At the DFT-LDA level, monoclinic MnSb2S4 in C2/m (-0.75% biaxial strain in the (001) plane) shows a magnetization M of 0.71 μB/atom.
According to DFT (PBE), Ba₂Mn₂Sb₂O in P6₃/mmc, hexagonal (remark: not the ground state) has a magnetization M of 1.37 μB/atom.